Computed values

r2SCAN predicts that intermetallic MgFeRhPd (F-43m, no. 216) has an interband ε2 (0.5 eV) of 32, an interband ε2 (0.75 eV) of 32, an interband ε2 (1 eV) of 28, an interband ε2 (1.25 eV) of 28, an interband ε2 (1.5 eV) of 25 and an interband ε2 (2 eV) of 21.
r2SCAN gives Nb2CoRh (P4/mmm) an interband ε2 (0.5 eV) of 74, an interband ε2 (0.75 eV) of 47, an interband ε2 (1 eV) of 40, an interband ε2 (1.25 eV) of 34, an interband ε2 (1.5 eV) of 30 and an interband ε2 (2 eV) of 30.